Simulation summary

With r2SCAN, we obtain for an additional germanium atom in the amorphous TaC matrix (seeded in the largest open-volume sites and relaxed, site-averaged) (remark: not checked against measurements; a learned potential made the glass; an estimate, as the glass settled further at some sites; the glass settled further at some sites) a solution energy referenced to bulk Ge of 1.00 eV.

Calculations on gaseous CH3CHF2 (name: 1,1-difluoroethane) with G0W0@ωB97X-D3(BJ)//ωB97X-D3(BJ) yield a binding energy of occupied level 1 counted down from the HOMO, degenerate levels counted once of 12.9 eV, a binding energy of occupied level 2 counted down from the HOMO, degenerate levels counted once of 14.5 eV, a binding energy of occupied level 3 counted down from the HOMO, degenerate levels counted once of 14.5 eV, a binding energy of occupied level 4 counted down from the HOMO, degenerate levels counted once of 15.1 eV, a binding energy of occupied level 5 counted down from the HOMO, degenerate levels counted once of 15.3 eV and a binding energy of occupied level 6 counted down from the HOMO, degenerate levels counted once of 15.8 eV.

With ωB97M-V/SMD//B3LYP-D4, we obtain for the aqueous cleavage of the Si-Sb bond of SiH2(OH)-SbH2 (a cluster model of antimony-doped silicon) by NH2O⁻ (3 further explicit waters, etchant at 1 mol/L, associative path) (remark: this method missed its lab check) an overall free-energy barrier ΔG‡ (25 °C, largest climb from the reactants or any earlier minimum) of 35.4 kJ mol⁻¹ and a common logarithm of the transition-state theory (TST) rate per bond per second in 1 molar etchant at 25 °C of 6.6.

With r2SCAN+rVV10, we obtain for a bilayer of SnSSe (S-Sn-Se from the bottom) on SnS2 in AbC AcB stacking (sites lettered from the bottom, anions in capitals, strained to a common lattice) (remark: not checked against measurements) an interlayer spacing d (between the facing atomic planes) of 3.045 Å, a ΔV (top vacuum − bottom vacuum) of 313.4 mV, a rigid-layer shear (C) mode frequency of 17.9 cm⁻¹, an interlayer breathing frequency ω_LB in the rigid-layer model of 30.2 cm⁻¹ and a Δn_e transferred from the lower to the upper layer of -0.34 ×10¹² cm⁻².

With harmonic transition-state theory on RPBE//rev-vdW-DF2, we obtain for AlH(CH3)2* dissociation to AlH(CH3)* and CH3* on the Al-terminated Al3Ta(110) surface at a precoverage of 17.9 Ta nm⁻² (lateral cell area: 1.4 nm²) (remark: it may split as it lands; the barrier may be too high, as the path starts above the reactants' lowest state; further bonds break past the saddle) a log10 k_fwd (s⁻¹) at 200 °C of 10.7, a log10 k_fwd (s⁻¹) at 300 °C of 11.1 and a log10 k_fwd (s⁻¹) at 400 °C of 11.4.

With HSE06 ΔSCF on r2SCAN+rVV10 geometries, we obtain for a surface Hf atom (bonded to 5 O, and to Cl of the adsorbate; 0.6 Å below the adsorbate-free surface's top heavy atom) beside intact adsorbed ZrCl4 on pristine (001) facet of m-HfO2 (surface coverage 0.95 nm⁻²) (remark: its lab check passed, but had no case like this; the surface is metastable, as it has a lower form; partly dissociated, with a bond stretched by over 18%; its calibration, in a metal, may not carry over; a bond of the surface opens; less sure for a transition metal in a compound) a Hf 4f7/2 binding energy (referenced to the vacuum level of the adsorbate-free surface, calibrated to one measured line) of 22.33 eV.

With HSE06, we obtain for interstitial H near the interface of orthorhombic HfO2(100) on amorphous SiO2 (0.7 Å into the amorphous SiO2 from interface 1, bonded to 1 O at charge +1, bonded to 1 Si at charge -1) (remark: one site in one model) a total spin moment in charge state -1 of 0.00 μB, a shortest interatomic distance from the H atom to a bonded neighbour, Si, charge state -1 of 1.480 Å and an IAO charge of the H atom, charge state -1 of -0.16 e.

With TASK, we obtain for nitrogen vacancy near the Al2SiO5/GaN(0001) interface (1.5 Å into GaN from interface 1, Ga-polarity (0001) face of GaN touching Al2SiO5, 4 bonds to Ga) (remark: one site in one model; a metastable level in HSE06; the defect moves or rebonds away from this site; includes a wider rearrangement of the stack; not converged with the cell's size; the same calculation in HSE06 missed its lab check) a (+3/+2) charge transition level above the VBM of GaN of 2.18 eV and a (+2/+1) charge transition level above the VBM of GaN of 2.05 eV.

Calculations on N on O's site next to S on O's site in beta-Ga2O3 in C2/m (charge +1, on the O site with 3 Ga at 1.84 to 1.94 Å, atom: Ga with 5 O at 1.88 to 2.19 Å and 1 S at 2.31 Å, 2.3 Å from the defect) with PBEsol ΔSCF on r2SCAN geometries (remark: such values missed their lab check, which had only other elements) yield a Ga 2p binding energy shift with respect to the corresponding site in the pristine bulk of 0.52 eV and a Ga 2p binding energy minus its site-averaged value in the defect-free lattice of 0.45 eV.

With PBEsol, we obtain for randomly placed Ti atoms on Al sites in copper dialuminide in I4/mcm (11.9 defects per 100 lattice sites, i.e. 18% of the Al sublattice) an electronic density of states at the Fermi energy, N(E_F) of 0.51 states/(eV atom).

With HSE06 on r2SCAN geometries, we obtain for an O atom (bonded to 3 In; 2.82 Å from the defect) at an O vacancy (charge +2; the missing O was bonded to 3 In and 1 Zn; nearest metals In at 2.3 Å, Zn at 2.4 Å, In at 2.7 Å, In at 2.8 Å and In at 3.0 Å) in a-InZnO (In:Zn = 2:1) (remark: such values missed their lab check; a learned potential made the glass; includes a lasting rearrangement of the glass) an electric quadrupole coupling constant C_Q of the O-17 nucleus of 4.42 MHz.

Calculations on the Li-vacancy pair (Li_i–V_Si) in diamond cubic elemental silicon (charge-state-specific ground-state geometry) with HSE06 (remark: the spin is unsure) yield a P_min (q = +1, E_F at VBM), lowest principal value of the elastic dipole tensor P_ij (P > 0 for expansion) of -4.2 eV, an elastic dipole tensor, middle principal component, q = +1, E_F at VBM, positive if the defect expands the lattice of 6.9 eV and a largest principal value of the elastic dipole tensor in charge state +1 with the Fermi level at the VBM (positive for lattice expansion) of 6.9 eV.

With r2SCAN with half a core hole, we obtain for a hydroxyl's O at interstitial H (charge +1) in amorphous InGaZnO_x (In/Ga/Zn molar ratio 2/1/3) (remark: such values missed their lab check; a learned potential made the glass; some sites include a lasting rearrangement of the glass) a standard deviation (1σ) of the O K-edge absorption centroid shift over 29 sites of 0.26 eV, an O K-edge absorption centroid shift relative to the same atom without the defect, averaged over the 8 sites coordinated by 2 In and 1 Zn of 1.48 eV, an O K-edge XAS centroid shift versus the same atom in the defect-free cell, averaged over 3 sites with 3 In neighbours of 1.59 eV, a mean change in the first moment of the O K-edge absorption spectrum of each atom on introducing the defect, over the 5 O atoms bonded to 1 In, 1 Ga and 1 Zn of 1.25 eV, an O K-edge absorption centroid shift relative to the same atom without the defect, averaged over the 5 sites coordinated by 1 In and 2 Zn of 1.61 eV and an O K-edge XAS centroid shift versus the same atom in the defect-free cell, averaged over 5 sites with 3 Zn neighbours of 1.38 eV.

Calculations on an In atom (bonded to 6 O; 3.91 Å from the defect) at an O vacancy holding two H (charge 0; as two H on metals; the missing O was bonded to 2 In and 1 Ga; nearest metals Ga at 1.9 Å, In at 2.0 Å, In at 2.1 Å, In at 3.4 Å and In at 3.8 Å) in a-InGaO (In:Ga = 2:1) with HSE06 on r2SCAN geometries (remark: such values missed their lab check, which had only other elements; a learned potential made the glass; the structure isn't a minimum in HSE06; includes a lasting rearrangement of the glass) yield a QCC C_Q for In-115 of 211 MHz.

With r2SCAN, we obtain for silicon(IV) oxide in P4_12_12 (α-cristobalite structure, tension along [110] under uniaxial stress) (remark: not checked against measurements; the structure may change to another form before the highest stress; in r2SCAN an instability sets in before the peak; the crystal gives way abruptly) a nominal tensile strain at the stress maximum of 53.8 %.

Calculations on one NH3 molecule in non-crystalline GeS2 with rev-vdW-DF2 on r2SCAN+rVV10 geometries (remark: not checked against measurements; a learned potential made the glass; in some cells one of the path's saddles is unconfirmed, so the barrier may be too low, or a lower path may be missing, or the barrier is only a lower bound for its path, or the top is approximate, as no saddle converged) yield a 5-cell median of the bottleneck energy on the easiest permeation path through the glass, relative to the permeant in vacuum of 0.00 eV and a median diffusion activation energy E_D (5 cells, maximum along the most favourable pathway through the glass, measured from the most stable site) of 0.90 eV.

Calculations on Zn on Ga's site next to a vacancy of As in zinc-blende GaAs in F-43m (net spin 1 μB at charge -1 and 0 μB at charge -2) with DD-r2SCAN (remark: one charge is never the lowest (negative U)) yield a double acceptor level (-/2-) above E_v of 1.09 eV and a double acceptor level (-/2-) below E_c of 0.26 eV.

With HSE06, we obtain for substitutional Co on the Ti site in antiferrodistortive strontium titanium oxide (N↑ − N↓ equivalent to 2 μB at q = +1 and 1 μB at q = 0) (remark: the same atoms are lower as another defect; the spin is unsure; depends on the cell's size; the host itself traps this carrier about as well; may include a distortion of the host itself) a donor level (+/0) above E_v of 0.40 eV and a donor ionization energy (+/0) of 2.95 eV.

Calculations on a melt-quenched Ta2N film of about 10 Å thickness between two fcc Rh(111) crystals (mean of 3 small samples, listed from the bottom up, close-packed rows parallel, the two leads aligned) with r2SCAN + Landauer transport (remark: this method missed its lab check on sharp joins of pure metals; a learned potential made the glass; the film has at least partly crystallized; it has moments that may be an artifact) yield a specific resistance (resistance × area) of 3.20 fΩ m².

With HISS, we obtain for a Ge dangling bond (backed by two Si and one Ge) near the interface of SiO2 on relaxed Si0.5Ge0.5(001) (1.4 Å into the Si0.5Ge0.5 from interface 1, total charge 0, reaction: Ge-Cl + H2O → Ge-OH + HCl) (remark: one path at one site in one model; not checked against measurements) an initial-state energy relative to the isolated neutral passivated site and gas-phase H2O of 0.22 eV and a final-state energy relative to the isolated neutral passivated site and gas-phase H2O of 1.01 eV.

With r2SCAN, we obtain for an O atom (bonded to 3 Ga; to 1 In and 2 Ga without the defect; 2.32 Å from the defect) at an O vacancy holding two H (charge 0; as two H on metals; the missing O was bonded to 1 In, 1 Ga and 2 Zn; nearest metals Zn at 1.9 Å, Zn at 2.0 Å, In at 2.2 Å, Ga at 2.3 Å and Ga at 3.6 Å) in amorphous In-Ga-Zn oxide (In:Ga:Zn = 1:4:1) (remark: such values missed their lab check; a learned potential made the glass; includes a lasting rearrangement of the glass) an electric quadrupole coupling constant C_Q of the O-17 nucleus of 3.97 MHz and a η (EFG) of 0.45.

With PBEsol, we obtain for Ga_i diffusion in cubic yttrium(III) oxide in Ia-3 (path: the lowest for long-range travel, charge +3) (remark: not checked against measurements) a migration energy barrier of 1.29 eV, an activation volume for migration (positive when the barrier increases with pressure) of -3.1 Å^3, a biaxial strain sensitivity of the activation energy for migration, (001) plane, tension positive, signed minimum over orientations of -18 meV/%, a dE_m/dε for in-plane biaxial strain, (001) plane (ε > 0 in tension, max. over orientations) of 64 meV/%, a minimum strain derivative of the migration barrier over orientations, uniaxial stress along [110] (tensile strain positive) of -51 meV/% and a highest change in migration barrier per unit tensile strain over all orientations, uniaxial stress along [110] of 81 meV/%.

Calculations on the product complex of the gas-phase ligand exchange BHCl2 + BH3 → BH2Cl + BH2Cl (multiplicity = 1) with ωB97M-V//ωB97X-D3(BJ) (remark: not checked against measurements) yield a H_rel (298 K, separated reactants as zero) of -92.0 kJ mol⁻¹.

Calculations on palladium monosilicide in Pnma (MnP prototype, b < a < c setting, [100] tensile loading, other stresses relaxed to zero) with RPBE (remark: the same calculation in r2SCAN missed its lab check; in r2SCAN an instability sets in before the peak) yield a tensile σ_ideal (first true-stress peak) of 12.8 GPa.